DFT results

r2SCAN gives PdRu2Sc4Zn in R-3m, rhombohedral an interband ε2 (0.5 eV) of 69, an interband ε2 (0.75 eV) of 49, an interband ε2 (1 eV) of 45, an interband ε2 (1.25 eV) of 36, an interband ε2 (1.5 eV) of 20 and an interband ε2 (2 eV) of 13.
r2SCAN+rVV10 gives C16H4AgCl4N8 in I41/a, tetragonal an interband ε2 (3 eV) of 0.45 and an interband ε2 (5 eV) of 1.7.